Calculations on Co4GaMnV2 in I4mm with DFT (PBEsol) (remark: doubtful: it relaxed to a cell whose proportions differ from the given one's by over 8%) yield a magnetization M of 1.0 μB per atom.
Calculations on the (001) C4Nb4Ti surface in I4/m (8.9 Å film) with hybrid DFT (HSE06) (remark: doubtful: it includes the strain energy of another functional's geometry) yield a surface energy of 1.9 J/m².
Calculations on the (010) IrP2 surface in P2_1/c (14.5 Å film) with hybrid DFT (HSE06) yield a calculated minimum direct band gap of 0.686 eV.
With r2SCAN+D3(BJ), we obtain for the (110) Au2La8Pt surface in C2/m (10.0 Å film) (remark: doubtful: it includes the strain energy of another functional's geometry) a surface energy of 1.0 J/m².
Calculations on F_N in pyrite-type GeN2 in Pa-3 (12.5% F) with hybrid DFT (HSE06) yield a calculated maximum bandgap in the neighbourhood of the Fermi energy of 3.283 eV and a calculated HOMO-LUMO gap of 3.283 eV.
Calculations on the (110) BaS3V surface in C222_1 (5.7 Å film) with hybrid DFT (HSE06) (remark: doubtful: the result may have an error that comes from the set-up or the analysis) yield an ionization energy of 4.8 eV.
With PET-OMat-S (machine-learned potential), we obtain for In_Au^{0} (4-fold site) in Al4Au3Ca2In in P-4m2 (30-atom cell, from the pure elements) a defect formation energy of 0.8 eV.
Calculations on SrMg4AgZn2 in R-3m with DFT (LDA) yield a DOS within ~0.4 eV of EF of 0.426 states/eV per atom.
With DFT (r2SCAN), we obtain for As_i^{0} in As2In7P2Sb3 in I-4m2 (28-atom cell, from the pure elements) a defect formation energy of 2.3 eV.
Calculations on the (001) Hf2Sb surface in I4/mmm (14.2 Å film) with HLE17 yield a DOS within ~0.2 eV of EF of 1.219 states/eV per atom.
Calculations on Y3Sc2 in R-3m with PET-OMat-S (machine-learned potential) yield a bulk modulus of 39 GPa.
With DFT (PBEsol), we obtain for CoCu10PdPt2 in Pm a cell volume per atom of 12 Å^3/atom.